With r²SCAN+rVV10 with HSE06 band edges, we obtain for Nb(100) [Im$\bar{3}$m]/SrO(100) [Fm$\bar{3}$m] (remark: this method failed a lab check: a barrier's change between two metals on one substrate) a Φ$_{Bn}$ of 0.568 eV and a Φ$_{Bp}$ of 4.21 eV.
With r²SCAN+rVV10, we obtain for a film of Ba$_4$As$_2$O(001) [I4/mmm] on LaAsTe(001) [Pnma] a W$_{sep}$ of 0.783 J m-2, a shortest interatomic distance across the interface of 3.07 Å and an interface dipole Δ of -0.922 eV.
With HSE06 + spin-orbit coupling, we obtain for GaAs0.625P0.375/Al0.5625Ga0.4375As0.9375P0.0625 on GaAs0.6875P0.3125(001) an electron barrier from GaAs$_{0.625}$P$_{0.375}$ into Al$_{0.5625}$Ga$_{0.4375}$As$_{0.9375}$P$_{0.0625}$ of -0.0754 eV, a hole barrier from GaAs$_{0.625}$P$_{0.375}$ into Al$_{0.5625}$Ga$_{0.4375}$As$_{0.9375}$P$_{0.0625}$ of 0.157 eV, a calculated energy gap of GaAs$_{0.625}$P$_{0.375}$ of 1.78 eV and a calculated energy gap of Al$_{0.5625}$Ga$_{0.4375}$As$_{0.9375}$P$_{0.0625}$ of 1.86 eV.
Calculations on a film of MgO(100) [Fm$\bar{3}$m] on TiNiSn(100) [F$\bar{4}$3m] with r²SCAN+rVV10 yield a W$_{sep}$ of 0.929 J m-2, a shortest interatomic distance across the interface of 1.94 Å and an interface dipole Δ of -1.11 eV.
With r²SCAN+rVV10, we obtain for Pm-3m NdZn(110) on F-43m AlAs(110) a shortest interatomic distance across the interface of 2.60 Å and an interface dipole Δ of -1.04 eV.
Calculations on the interface between a-Si$_2$Ta$_2$O$_9$ and 4H-SiC with r²SCAN (remark: a learned potential made the glass) yield a mass density of the insulator of 4.57 g/cm^3 and an optical dielectric constant of the insulator of 2.94.
With r²SCAN+rVV10, we obtain for Fd-3m MgAl2O4(111) on Fd-3m ZnGa2O4(111), fit 3 a W$_{sep}$ of 5.03 J m-2, a shortest interatomic distance across the interface of 1.93 Å and an interface dipole Δ of -1.01 eV.
Calculations on a film of C(0001) [P6$_3$/mmc] on Ag$_3$PS$_4$(010) [Pmn2$_1$] with r²SCAN+rVV10 yield a shortest interatomic distance across the interface of 3.25 Å and an interface dipole Δ of -0.301 eV.
Calculations on a film of Zn(0001) on Y$_2$Si$_2$O$_7$(110) with r²SCAN+rVV10 (remark: this method failed a lab check: a work of adhesion's change between two substrates) yield a W$_{sep}$ of 0.630 J m-2, an adhesion energy W$_{ad}$ (capped at twice the metal's surface energy) of 0.634 J m-2 and a wetting angle θ of 84.3 degrees.
Calculations on P63/mmc Mg(0001) on Pnma SrZrO3(001) with r²SCAN+rVV10 with HSE06 band edges (remark: this method failed a lab check: a barrier's change between two metals on one substrate) yield a Φ$_{Bn}$ of 0.531 eV and a Φ$_{Bp}$ of 4.77 eV.
With r²SCAN+rVV10, we obtain for a film of ThSe(100) [Fm$\bar{3}$m] on CdS(100) [F$\bar{4}$3m] a shortest interatomic distance across the interface of 3.00 Å and an interface dipole Δ of -0.963 eV.
Calculations on Pm-3m HoTl(110) on Fd-3m La2Zr2O7(110) with r²SCAN+rVV10 with HSE06 band edges (remark: this method failed a lab check: a barrier's change between two metals on one substrate; 4f levels left out) yield a Φ$_{Bn}$ of 1.08 eV and a Φ$_{Bp}$ of 4.46 eV.
Calculations on P6/mmm LaGa2(10-12) on Pnma GdAlO3(100) with r²SCAN+rVV10 yield a shortest interatomic distance across the interface of 2.08 Å and an interface dipole Δ of -0.687 eV.
Calculations on Cu$_3$NbS$_4$(110) [P$\bar{4}$3m] on CuGaSe$_2$(110) [I$\bar{4}$2d] with r²SCAN+rVV10 with HSE06 band edges yield a hole barrier from Cu$_3$NbS$_4$ into CuGaSe$_2$ of -0.328 eV and an electron barrier from CuGaSe$_2$ into Cu$_3$NbS$_4$ of 0.887 eV.
With r²SCAN+rVV10, we obtain for a film of Y$_4$C$_5$(010) [Pbam] on Cu(111) [Fm$\bar{3}$m] a W$_{sep}$ of 2.44 J m-2, a shortest interatomic distance across the interface of 1.92 Å and a contact potential difference of -2.02 eV.
Calculations on a film of NiAl(110) on Sc$_2$O$_3$(110) with r²SCAN+rVV10 (remark: this method failed a lab check: a work of adhesion's change between two substrates) yield a W$_{sep}$ of 1.11 J m-2, an adhesion energy W$_{ad}$ (capped at twice the metal's surface energy) of 1.11 J m-2 and a wetting angle θ of 117 degrees.
With r²SCAN+rVV10, we obtain for a film of Ir(110) [Fm$\bar{3}$m] on RuTe$_2$(110) [Pa$\bar{3}$] (remark: this method failed a lab check: work of separation) a W$_{sep}$ of 2.81 J m-2.
Calculations on a film of Al(100) [Fm$\bar{3}$m] on B(11$\bar{2}$0) [R$\bar{3}$m] with r²SCAN+rVV10 yield a shortest interatomic distance across the interface of 2.11 Å and an interface dipole Δ of 0.832 eV.
With r²SCAN+rVV10, we obtain for Pnnm RuAs2(001) on R-3m Cs2O(0001) a W$_{sep}$ of 0.513 J m-2, a shortest interatomic distance across the interface of 3.49 Å and an interface dipole Δ of 2.90 eV.
With r²SCAN, we obtain for Ba2Cu2O3 (C2/m) a V/N of 21.1 Å3/atom.
Calculations on NiMnSb(110) [F$\bar{4}$3m]/RbH(100) [Fm$\bar{3}$m], coincidence cell 3 with r²SCAN+rVV10 with HSE06 band edges (remark: this method failed a lab check: a barrier's change between two metals on one substrate) yield a Φ$_{Bn}$ of 1.11 eV and a Φ$_{Bp}$ of 2.79 eV.
Calculations on Zn0.3125Cd0.6875Se/Hg0.25Zn0.25Cd0.4375Mg0.0625S0.375Se0.625 on InP(001) with HSE06 + spin-orbit coupling yield an electron barrier from Zn$_{0.3125}$Cd$_{0.6875}$Se into Hg$_{0.25}$Zn$_{0.25}$Cd$_{0.4375}$Mg$_{0.0625}$S$_{0.375}$Se$_{0.625}$ of -0.234 eV, a hole barrier from Zn$_{0.3125}$Cd$_{0.6875}$Se into Hg$_{0.25}$Zn$_{0.25}$Cd$_{0.4375}$Mg$_{0.0625}$S$_{0.375}$Se$_{0.625}$ of 0.0866 eV, a calculated energy gap of Zn$_{0.3125}$Cd$_{0.6875}$Se of 1.56 eV and a calculated energy gap of Hg$_{0.25}$Zn$_{0.25}$Cd$_{0.4375}$Mg$_{0.0625}$S$_{0.375}$Se$_{0.625}$ of 1.41 eV.
Calculations on a film of LaRh$_2$(110) [Fd$\bar{3}$m] on TiPtGe(110) [F$\bar{4}$3m] with r²SCAN+rVV10 (remark: this method failed a lab check: work of separation) yield a W$_{sep}$ of 3.48 J m-2.
With r²SCAN+rVV10 with HSE06 band edges, we obtain for Nb$_4$AlC$_3$(0001) [P6$_3$/mmc]/Bi$_2$Se$_3$O$_{10}$(110) [C2/c] (remark: this method failed a lab check: a barrier's change between two metals on one substrate) a Φ$_{Bn}$ of 2.04 eV and a Φ$_{Bp}$ of 2.65 eV.